Simulation summary

| Crystal | Space group | Case | Functional | Seebeck coefficient at 600 K (doping 1e+18 per cm³) [μV/K] | Seebeck coefficient at 600 K (doping 1e+19 per cm³) [μV/K] | Seebeck coefficient at 600 K (doping 1e+20 per cm³) [μV/K] | Seebeck coefficient at 600 K (doping 1e+21 per cm³) [μV/K] |
|---|---|---|---|---|---|---|---|
| Zn2GeSiN4 | I-42m | holes | r2SCAN + SOC | 753 | 555 | 358 | 176 |